Calculated properties

crystal  space group  case  method  remark  distance between the Rh-Rh neighbours that the load stretches most (at 0% shear strain) [Å]  distance between the Rh-Rh neighbours that the load stretches most (at 1.4% shear strain) [Å]  distance between the Rh-Rh neighbours that the load stretches most (at 3.5% shear strain) [Å]  distance between the Rh-Rh neighbours that the load stretches most (at 7% shear strain) [Å]  distance between the Rh-Rh neighbours that the load stretches most (at 10.5% shear strain) [Å]  distance between the Rh-Rh neighbours that the load stretches most (at 14% shear strain) [Å]
rhodium  No. 225  pure shear stress on the (110) plane in the [1-10] direction  r2SCAN  run without spin, though a magnetic state lies lower at the highest stress  2.687  2.697  2.712  2.739  2.768  2.799